Computed values

According to r2SCAN, the (112) surface of Nb2Ni5Cu (space group P4/mmm) (no spin) has a surface formation energy of 2.3 J/m².